DFT results

pyrochlore Ca2Ru2O7(311) was studied in DFT-r2SCAN (remark: may be polar), where its E_surf equals 1.49 J/m2.
Within r2SCAN+rVV10, Ca4Sn3Te7(0001) (space group R-3m) is found to have an E_surf of 0.40 J/m2.
PrWN3(10-14) (space group R3c) was studied in DFT-r2SCAN (remark: may be polar), where its E_surf equals 1.60 J/m2.
Within DFT-r2SCAN, Pt2Ga3(01-11) (space group P-3m1) is found to have an E_surf of 0.90 J/m2.
The (011) surface of Zn24Cr7UN32 (space group Cm) (no spin) was studied in DFT-r2SCAN, where its E_surf equals 1.02 J/m2.
Within r2SCAN+rVV10, ZnPtSe2(001) (space group P42/mmc) is found to have an E_surf of 0.61 J/m2.
Within DFT-r2SCAN, Ta3Co2OsN(311) (space group Fd-3m) (nonmagnetic calculation) is found to have an E_surf of 3.06 J/m2.
Ni3RhSe8(2-1-13) (space group R-3) was studied in DFT-r2SCAN, where its E_surf equals 0.49 J/m2.
The (100) surface of Ga5AlSb5As (space group Pmm2) was studied in r2SCAN+rVV10, where its E_surf equals 0.71 J/m2.
Within DFT-r2SCAN, Nb4PtZn2(130) (space group Cmmm) is found to have an E_surf of 2.31 J/m2.
monoclinic As2Te3(40-1) was studied in r2SCAN+rVV10, where its E_surf equals 0.28 J/m2.
BaZnS2(012) (space group Pnma) was studied in DFT-r2SCAN, where its E_surf equals 0.51 J/m2.
The (0001) surface of Ba3Pd2 (space group R-3) was studied in DFT-r2SCAN, where its E_surf equals 0.43 J/m2.
Within DFT-r2SCAN, MoSn15Ge16Si31N(100) (space group P1) is found to have an E_surf of 1.04 J/m2.
The (011) surface of Sr4Mg2WTeO12 (space group P-1) was studied in r2SCAN+rVV10, where its E_surf equals 1.63 J/m2.
Within DFT-r2SCAN, Hf7WO16(111) (space group P1) (remark: may be polar) is found to have an E_surf of 1.49 J/m2.